DFT results

Formula; Symmetry; Functional; Remark; Energy of mixing from CaMnRhP2 and CaMnRhAs2 in the I-4m2 structure [meV/atom]
As1 Ca2 Mn2 P3 Rh2; C2; optB86b-vdW; doubtful: it includes the strain energy of another functional's geometry; 3.134